Simulation summary

Q: What does r2SCAN give for AgAu3Ga in P21/m, No. 11?
A: The reflectance (450 nm) is 65 %, the reflectance (550 nm) is 75 %, the reflectance (633 nm) is 77 % and the reflectance (650 nm) is 78 %.

Q: What does r2SCAN give for Al3MnPt4Y2 in P-4m2, No. 115?
A: The density is 9.95 g/cm³.

Q: What does r2SCAN give for CsLuMnS3 in Cmcm, No. 63?
A: The Neel temperature is 132 K, the mean field temperature is 324 K, the Curie Weiss temperature is -408 K, the magnon bandwidth is 39 meV, the fastest magnon speed is 24 km/s and the slowest magnon speed is 0.70 km/s.

Q: What does r2SCAN give for GaIr2W in P4/mmm, No. 123?
A: The volume is 14.3 Å³/atom.